hexagonal IrNi5 (space group No. 189), neutral vacant Ni site (next to 3 Ir and 9 Ni), supercell size: 36 atoms; r2SCAN; density of states within about 0.4 eV of the Fermi level: 1.141 states/eV per atom; spin polarisation near the Fermi level: -68.54 %; net spin moment of the cell: 28.64 μB; largest spin moment on one atom: 0.961 μB
As2S2Se, 2D form; HSE06; electron affinity: 3.27 eV
orthorhombic GaB2As2Sb (100) surface (space group No. 44), 7.1 Å thick layer; r2SCAN; ionization potential: 4.75 eV
orthorhombic Cu2CdSiSe4 (space group No. 31), Te replacing Cu, sublattice concentration 1/8; HSE06 (remark: doubtful: the result may have an error that comes from the set-up or the analysis); mean distance from the doped site to its 4 nearest neighbours: 2.922 Å
tetragonal Cd4S3Se (space group No. 115), Bi replacing Cd (next to 2 S and 2 Se), sublattice concentration 1/16; HSE06; calculated widest gap near the Fermi level: 1.622 eV; calculated gap between filled and empty levels: 0.000 eV
tetragonal Sc2NiAl8 (space group No. 123), Ti replacing Sc, sublattice concentration 1/8; HSE06; density of states within about 0.4 eV of the Fermi level: 0.268 states/eV per atom
trigonal Hf6CoP2 (space group No. 157); r2SCAN; lattice constant a: 7.300 Å; lattice constant c: 3.476 Å
Zr2PtSi2Ge, (100) film, about 8 Å thick (on the ordered crystal's own axes), with Ta for the outermost Ge; PBEsol; work function: 4.21 eV
tetragonal Sc5SiS4 (110) surface (space group No. 87), 11.6 Å thick layer; PBEsol; surface energy: 0.98 J/m²
trigonal GeSi5C2 (space group No. 156); BLYP; calculated band gap: 0.00 eV
AgCuInGaTe4 (space group I-4); HSE06; calculated widest gap near the Fermi level: 1.117 eV; calculated gap between filled and empty levels: 1.117 eV
tetragonal Y2PdAu3Al4 (space group No. 115), Fe replacing Pd, sublattice concentration 1/4; PBEsol; density of states within about 0.4 eV of the Fermi level: 0.520 states/eV per atom; spin polarisation near the Fermi level: -4.59 %; net spin moment of the cell: 1.91 μB; largest spin moment on one atom: 2.003 μB
tetragonal BaAg2Bi2 (100) surface (space group No. 129), 9.9 Å thick layer; HSE12s; density of states within about 0.2 eV of the Fermi level: 0.432 states/eV per atom
Nb5Pd4As4, thin film exposing the (110) face, t ≈ 7 Å, outermost Pd atoms replaced with Ni; r2SCAN; calculated band gap: 0.00 eV
SO3 (space group P21/c), Si substituting for S, 1 in 8; rVV10; net spin moment of the cell: 2 μB; largest spin moment on one atom: 0.780 μB
rhombohedral AgHg3SbO6 (space group No. 167); PBEsol; shear modulus (Hill average): 22.89 GPa; Young's modulus (Hill average): 60.47 GPa; elastic constant C11: 83.75 GPa; elastic constant C12: 40.31 GPa; elastic constant C13: 37.17 GPa; elastic constant C33: 112.8 GPa
tetragonal SrAuF4 (space group No. 140), neutral vacant Sr site, 24 atoms per supercell, pure elements as reference; r2SCAN (remark: doubtful); formation energy: 8.70 eV
hexagonal Sc3RuGa2Al3 (space group No. 189); PBEsol; elastic constant C33: 181.8 GPa; elastic constant C44: 87.33 GPa; Poisson's ratio (Hill average): 0.235; longitudinal speed of sound in a polycrystal: 6.357 km/s; transverse speed of sound in a polycrystal: 3.742 km/s; elastic Debye temperature: 477.6 K
orthorhombic VCoAs (001) surface (space group No. 62), 6.8 Å thick layer; LDA; density of states within about 0.2 eV of the Fermi level: 1.021 states/eV per atom; spin polarisation near the Fermi level: -4.98 %; largest spin moment on one atom: 1.175 μB
trigonal cobalt(II) fluorosulfate (space group No. 147), 2D form, 1-layer-thick film; HISS; hole mass (harmonic mean over directions): 3.260 m_e; largest spin moment on one atom: 2.749 μB
monoclinic Sn3Ge5Se5Te3 (space group No. 6), neutral vacant Ge site (site 2 of 5), supercell size: 32 atoms; HSE06; calculated gap between filled and empty levels: 0.000 eV
monoclinic InAl4P2Sb3 (space group No. 8); HSE06; mean distance from P to its 4 nearest neighbours: 2.435 Å
orthorhombic Ge5Si2C (space group No. 35), neutral Ge interstitial, supercell size: 32 atoms; PBEsol; density of states within about 0.4 eV of the Fermi level: 0.231 states/eV per atom
TiV3 (space group Cmcm), (001) surface, 8.4 Å film; MEAM (force field); surface energy: 2.54 J/m²